Calculated properties

orthorhombic PrCuGe2 (111) [Cmcm]
functional: r2SCAN
specific surface energy: 0.96 J m⁻²

tau-boride Ta2Co21B6 (100)
functional: r2SCAN
specific surface energy: 3.02 J m⁻²

perovskite CaFeO3 (001) [Pnma]
functional: r2SCAN
specific surface energy: 1.21 J m⁻²

monoclinic C6H14N4 (13-1) [C2/c]
functional: r2SCAN+rVV10
specific surface energy: 0.15 J m⁻²

orthorhombic Tm2Ni3In5 (151) [Cmc2_1], spin-restricted
functional: r2SCAN
specific surface energy: 1.21 J m⁻²

KInSe2 [I-42d], (101) surface
functional: r2SCAN+rVV10
specific surface energy: 0.43 J m⁻²

monoclinic MnCoSi2 (012) [P2_1], spin-restricted
functional: PBEsol
specific surface energy: 2.58 J m⁻²

monoclinic NaAsS2 (110) [P2_1/c]
functional: r2SCAN+rVV10
specific surface energy: 0.28 J m⁻²

tetragonal BaSO4 (001) [I4_1/amd]
functional: r2SCAN
specific surface energy: 0.41 J m⁻²

orthorhombic Al4SiC4 (011) [Pnma]
functional: r2SCAN+rVV10
specific surface energy: 2.09 J m⁻²

B20 OsSi (100)
functional: r2SCAN
specific surface energy: 2.41 J m⁻²

monoclinic SrY2Te4 (001) [P2/m]
functional: r2SCAN+rVV10
specific surface energy: 0.53 J m⁻²

tetragonal LaPd2Al2 (111) [P4/nmm]
functional: r2SCAN
specific surface energy: 1.30 J m⁻²

monoclinic B8O (011) [Cm]
functional: r2SCAN
remark: may be polar
specific surface energy: 3.20 J m⁻²

tetragonal MnIr4 (101) [I4/m]
functional: PBEsol
specific surface energy: 3.19 J m⁻²

cubic BaLa2O4 (311) [Fd-3m]
functional: r2SCAN
specific surface energy: 0.83 J m⁻²

monoclinic ZnBeSi2N4 (230) [Pc]
functional: r2SCAN
remark: may be polar
specific surface energy: 2.51 J m⁻²

Ba2LaFe3O9 [P-3m1], (02-21) surface
functional: r2SCAN
remark: may be polar
specific surface energy: 1.02 J m⁻²

stannite CuZn2GaSe4 [I-42m], (102) surface
functional: r2SCAN
specific surface energy: 0.45 J m⁻²

AlB2-type ScB2 [P6/mmm], (10-11) surface
functional: r2SCAN
specific surface energy: 2.45 J m⁻²

tetragonal MgHgCd2Se4 (110) [I-42m]
functional: r2SCAN+rVV10
specific surface energy: 0.47 J m⁻²

tetragonal BaGdCuO2(BO3) [P4bm], (001) facet
functional: r2SCAN
remark: may be polar
specific surface energy: 0.94 J m⁻²

orthorhombic Ti3CuO (001) [Cmcm]
functional: r2SCAN
specific surface energy: 2.20 J m⁻²

GeI2Cl2 [C2/c], (20-3) surface
functional: r2SCAN+rVV10
specific surface energy: 0.11 J m⁻²